At the LAK on r²SCAN geometries level, an O atom (bonded to 1 In, 2 Ga and 1 Zn at 1.86 to 2.23 Å) in amorphous phase of InGaZnO4 (3 K/ps quench) (defect-free, quenched sample 7) (remark: such values missed their lab check; a learned potential made the glass; the sign means little, as η is near 1) shows a quadrupole coupling C_Q of ¹⁷O of 2.98 MHz. According to r2SCAN, an O atom (bonded to 1 In and 2 Ga at 1.83 to 2.23 Å) in amorphous In-Ga-Zn oxide (In:Ga:Zn = 2:1:1) (defect-free, quenched sample 3) (remark: such values missed their lab check; a learned potential made the glass) has a quadrupole coupling C_Q of ¹⁷O of 5.69 MHz and a field-gradient asymmetry η of 0.33. At the LAK on r²SCAN geometries level, an O atom (bonded to 2 In, 1 Ga and 1 Zn at 1.89 to 2.32 Å) in amorphous oxide with a metal composition of In:Ga:Zn = 4:2:3 (defect-free, quenched sample 2) (remark: such values missed their lab check; a learned potential made the glass) shows a quadrupole coupling C_Q of ¹⁷O of -3.25 MHz. According to LAK on r²SCAN geometries, an O atom (bonded to 2 In and 2 Zn; to 2 In and 3 Zn without the defect; 3.38 Å from the defect) at an O vacancy (charge +2; the missing O was bonded to 1 In and 3 Zn; nearest metals Zn at 2.0 Å, Zn at 2.2 Å, Zn at 2.5 Å, In at 2.6 Å and Zn at 3.4 Å) in a-In-Zn-O (cation ratio In:Zn = 1:1) (remark: such values missed their lab check; a learned potential made the glass) has a quadrupole coupling C_Q of ¹⁷O of -1.82 MHz. According to r2SCAN, an O atom (bonded to 3 Ga at 1.81 to 2.05 Å) in amorphous In-Ga oxide (In:Ga = 1:1) (defect-free, quenched sample 1) (remark: such values missed their lab check; a learned potential made the glass) has a quadrupole coupling C_Q of ¹⁷O of 4.99 MHz and a field-gradient asymmetry η of 0.55. According to LAK on r²SCAN geometries, an O atom (bonded to 1 In and 3 Zn; 2.63 Å from the defect) at interstitial H (charge -1; as a hydroxyl; nearest metals Zn at 2.3 Å, Zn at 2.4 Å, Zn at 2.5 Å, Zn at 2.7 Å and Zn at 2.9 Å) in a-In-Zn-O (cation ratio In:Zn = 1:3) (remark: such values missed their lab check; a learned potential made the glass; it may ionize in a larger cell; metals trap two of the electrons, and in HSE06 such forms are almost never as stable as charge +1; includes a lasting rearrangement of the glass) has a quadrupole coupling C_Q of ¹⁷O of 2.64 MHz. According to HSE06 on r²SCAN geometries, an O atom (bonded to 2 In and 2 Ga; 3.59 Å from the defect) at an O vacancy holding one H (charge +1; as H on metal; the missing O was bonded to 2 In, 1 Ga and 1 Zn; nearest metals In at 2.1 Å, In at 2.3 Å, Ga at 2.3 Å, Zn at 3.0 Å and Zn at 3.4 Å) in amorphous oxide with a metal composition of In:Ga:Zn = 2:1:3 (remark: such values missed their lab check; a learned potential made the glass; the sign means little, as η is near 1) has a quadrupole coupling C_Q of ¹⁷O of -1.75 MHz. At the r2SCAN level, an O atom (bonded to 4 In; 3.67 Å from the defect) at interstitial H (charge +1; as a hydroxyl; nearest metals Ga at 2.4 Å, In at 2.6 Å, In at 2.9 Å, In at 3.1 Å and In at 3.3 Å) in amorphous oxide with a metal composition of In:Ga:Zn = 10:1:1 (remark: such values missed their lab check; a learned potential made the glass; includes a lasting rearrangement of the glass) shows a quadrupole coupling C_Q of ¹⁷O of -2.92 MHz and a field-gradient asymmetry η of 0.41. According to r2SCAN, an O atom (bonded to 3 In and 1 Ga; to 3 In without the defect; 2.96 Å from the defect) at an O vacancy holding one H (charge +1; as H on metal; the missing O was bonded to 3 In and 1 Ga; nearest metals In at 2.0 Å, In at 2.2 Å, In at 2.3 Å, Ga at 2.9 Å and In at 3.7 Å) in amorphous In-Ga oxide (In:Ga = 3:1) (remark: such values missed their lab check; a learned potential made the glass) has a quadrupole coupling C_Q of ¹⁷O of -1.21 MHz and a field-gradient asymmetry η of 0.71. According to LAK on r²SCAN geometries, an O atom (bonded to 1 In and 2 Ga; 1.77 Å from the defect) at interstitial H (charge -1; as a hydroxyl; nearest metals Ga at 2.3 Å, In at 2.4 Å, In at 2.4 Å, Zn at 2.5 Å and Ga at 2.5 Å) in amorphous oxide with a metal composition of In:Ga:Zn = 2:2:1 (remark: such values missed their lab check; a learned potential made the glass; it may ionize in a larger cell; metals trap two of the electrons, and in HSE06 such forms are almost never as stable as charge +1) has a quadrupole coupling C_Q of ¹⁷O of 4.66 MHz. According to r2SCAN, an O atom (bonded to 3 Ga; 2.99 Å from the defect) at an O vacancy holding one H (charge +1; as H on metal; the missing O was bonded to 4 Ga; nearest metals Ga at 1.8 Å, Ga at 2.1 Å, Ga at 2.2 Å, Ga at 2.3 Å and Ga at 3.4 Å) in amorphous Ga2O3 (remark: such values missed their lab check; a learned potential made the glass) has a quadrupole coupling C_Q of ¹⁷O of 5.10 MHz and a field-gradient asymmetry η of 0.38. At the r2SCAN level, an O atom (neighbours Ga at 1.85 Å (which has 4 O), Ga at 1.93 Å (5 O), In at 2.23 Å (5 O); 2.57 Å from the defect) at an O vacancy (charge 0; the missing O was bonded to 1 In, 1 Ga and 1 Zn; nearest metals Zn at 1.7 Å, In at 1.8 Å, Ga at 2.4 Å, Zn at 2.9 Å and In at 3.2 Å) in amorphous oxide with a metal composition of In:Ga:Zn = 2:1:2 (remark: such values missed their lab check; a learned potential made the glass) shows a quadrupole coupling C_Q of ¹⁷O of 4.79 MHz and a field-gradient asymmetry η of 0.51.